Within optB88-vdW//r²SCAN+rVV10, the reaction Ru(EtCp)* + H2 → RuH(EtCp)* + H* (with that H on an atom that held the fragment) on O-Ru(EtCp)* on amorphous Al2O3 (7.2 OH nm⁻²) formed from Ru(EtCp)2 and O-H* by EtCpH elimination (1.11 nm² cell) (remark: not checked against measurements; one patch of a glass that a learned potential made; the slab has a lower form) is found to have a transition-state level, with the zero of energy at the separated reactants of 0.69 eV and a reaction energy with the products still adsorbed, referenced to the separated reactants of 0.26 eV. The reaction O-[C4H12NSi]* + Hf(NMe2)4 → O-Hf(NMe2)3* + [C4H12NSi]NMe2 (Hf(NMe2)4 = tetrakis(dimethylamido)hafnium) at a full inhibitor layer of bis(dimethylamino)dimethylsilane (bound by SiMe2(NMe2)2 + H* → SiC4H12N* + C2H7N; 1.7 per nm²), less one molecule per cell, on a-HfO2 slab with 6.7 surface OH per nm² (1.19 nm² cell) was studied in optB88-vdW//r²SCAN+rVV10 (remark: not checked against measurements; from a constrained structure, not a true saddle; one patch of a glass that a learned potential made), where its transition-state level, with the zero of energy at the separated reactants equals -0.44 eV and its activation barrier from the adsorbed state equals 1.27 eV. The reaction O-H* + MoO2Cl2 → O-MoO2Cl* + HCl at a full inhibitor layer of pyridine (bound by pyridine → pyridine*; 2.1 per nm²) on a-SiO2 slab with 4.1 surface OH per nm² (1.45 nm² cell) was studied in HSE06-D3(BJ)//r²SCAN+rVV10 (remark: not checked against measurements; one patch of a glass that a learned potential made; the slab has a lower form), where its transition-state level, with the zero of energy at the separated reactants equals -0.23 eV, its activation barrier from the adsorbed state equals 0.95 eV, its reaction energy with the products still adsorbed, referenced to the separated reactants equals -0.27 eV and its ΔE_r for non-interacting reactants going to non-interacting products equals -0.16 eV. Within r²SCAN+rVV10, the reaction HfCpCl3 → Hf(C5H5)Cl2* + Cl* (HfCpCl3 = trichloro(cyclopentadienyl)hafnium) at a full inhibitor layer of butanethiol (bound by BuSH → C4H9S* + ½ H2; 6.1 per nm²) on clean (111) surface of copper (1.48 nm² cell) (remark: not checked against measurements; a surface atom is drawn up, over an unknown barrier; from a constrained structure, not a true saddle; its electronic state is in doubt) is found to have a transition-state level, with the zero of energy at the separated reactants of 3.44 eV, an activation barrier from the adsorbed state of 3.80 eV and a ΔE_TS = E_TS(with inhibitor) − E_TS(without inhibitor), best site on each surface of 4.53 eV. The reaction [C4H9S]* + MoOCl4 → Cl* + [C4H9S]MoOCl3 at a full inhibitor layer of butanethiol (bound by BuSH → C4H9S* + ½ H2; 5.6 per nm²) on TiN (100), bare (1.78 nm² cell) was studied in r²SCAN+rVV10 (remark: not checked against measurements; from a constrained structure, not a true saddle; the products lie above the transition state; the reference layer relaxed to a lower form; the top may be a constrained point on the way into the layer), where its transition-state level, with the zero of energy at the separated reactants equals 0.62 eV. Within r²SCAN+rVV10, the reaction [C4H10O3P]H* + HfCp(NMe2)3 → [C4H10O3P]Hf(C5H5)(NMe2)2* + HNMe2 (HfCp(NMe2)3 = (cyclopentadienyl)tris(dimethylamido)hafnium) at a full inhibitor layer of butylphosphonic acid (bound by BuPO3H2 → PC4H10O3* + ½ H2; 5.4 per nm²) on clean (110) surface of tungsten (1.48 nm² cell) (remark: not checked against measurements; from a constrained structure, not a true saddle) is found to have a transition-state level, with the zero of energy at the separated reactants of 5.51 eV and an activation barrier from the adsorbed state of 6.20 eV. The reaction O-H* + Ru(tmm)(CO)3 → O-Ru(CO)3(tmm·H)* (Ru(tmm)(CO)3 = tricarbonyl(trimethylenemethane)ruthenium) at a full inhibitor layer of pyridine (bound by pyridine + H* → C5H6N*; 1.4 per nm²), less one molecule per cell, on amorphous TiO2 with 4.1 OH per nm² (1.46 nm² cell) was studied in HSE06-D3(BJ)//r²SCAN+rVV10 (remark: not checked against measurements; one patch of a glass that a learned potential made), where its transition-state level, with the zero of energy at the separated reactants equals 0.21 eV, its activation barrier from the adsorbed state equals 0.99 eV, its ΔE_TS = E_TS(with inhibitor) − E_TS(without inhibitor), best site on each surface equals -0.01 eV and its reaction energy with the products still adsorbed, referenced to the separated reactants equals -0.96 eV. The reaction Si-Si + HF → Si-F + H-Si of one molecule with one Si-Si bond in a-Si:H with C_H = 10 at.% (simulation cell: H12Si108) (mean over 2 typical bonds) was studied in rev-vdW-DF2 on r²SCAN+rVV10 geometries (remark: barely checked against measurements; a learned potential made the glass; some cells of the glass have a lower form; probably about 0.2 eV too low, to judge by coupled cluster on molecules; many such bonds gave no path), where its transition-state energy relative to the gas-phase molecule and pristine glass equals 1.31 eV. Within r²SCAN+rVV10, the reaction Hf(MeCp)2Me(OMe) → C14H19HfO* + H* (by C-H scission; Hf(MeCp)2Me(OMe) = methoxo(methyl)bis(methylcyclopentadienyl)hafnium) at a full inhibitor layer of (dimethylamino)trimethylsilane (bound by SiMe3(NMe2) → SiC5H14N* + ½ H2; 1.9 per nm²), less one molecule per cell, on clean (0001) surface of ruthenium (1.57 nm² cell) (remark: not checked against measurements; an unconfirmed saddle; other bonds change too; the inhibitors move aside, over an unknown barrier) is found to have a transition-state level, with the zero of energy at the separated reactants of -1.68 eV and a ΔE_TS = E_TS(with inhibitor) − E_TS(without inhibitor), best site on each surface of 0.64 eV. The reaction MoCl5 → MoCl4* + Cl* at a full inhibitor layer of (dimethylamino)trimethylsilane (bound by SiMe3(NMe2) → SiC5H14N* + ½ H2; 2.0 per nm²), less one molecule per cell, on clean (0001) surface of cobalt (1.47 nm² cell) was studied in r²SCAN+rVV10 (remark: not checked against measurements), where its transition-state level, with the zero of energy at the separated reactants equals -5.20 eV, its activation barrier from the adsorbed state equals 0.05 eV and its reaction energy with the products still adsorbed, referenced to the separated reactants equals -5.23 eV. Within PBE0-D3(BJ) on r²SCAN+rVV10 geometries, the reaction Si-CH3 + HBr → Si-Br + CH4 of one molecule with one Si-CH3 bond in hydrogenated amorphous silicon carbonitride (a-SiCN:H, 39 at.% H, Si36N22C28H54 cell) (at one 1.87 Å bond picked as typical, with the attacked Si bonded to 1 H and 3 C, and the leaving C to 3 H and 1 Si at angles of 105°, 113° and 114° to the bond) (remark: barely checked against measurements; the glass is a bond-switching model; probably about 0.2 eV too low, to judge by coupled cluster on molecules; a higher saddle may lie on the way) is found to have a transition-state energy relative to the gas-phase molecule and pristine glass of 0.94 eV and a barrier height from the molecule's lowest-energy configuration adjacent to the bond of 1.16 eV. The reaction Ru(chd)(CO)3 → Ru(chd)(CO)2* + CO (Ru(chd)(CO)3 = tricarbonyl(1,3-cyclohexadiene)ruthenium) at a full inhibitor layer of acetylacetone (enol) (bound by Hacac + NH2* → C5H7O2* + NH3; 3.4 per nm²), less one molecule per cell, on amorphous Si3N4 with surface densities of 4.3 NH2 and 4.3 NH per nm² (1.16 nm² cell) was studied in ωB97M-V//r²SCAN+rVV10 (remark: not checked against measurements; a lower path may exist; from a constrained structure, not a true saddle; its edge-sharing tetrahedra may be unusually reactive; one patch of a glass that a learned potential made; the slab has a lower form), where its transition-state level, with the zero of energy at the separated reactants equals 1.27 eV, its activation barrier from the adsorbed state equals 2.13 eV and its ΔE_TS = E_TS(with inhibitor) − E_TS(without inhibitor), best site on each surface equals 0.51 eV.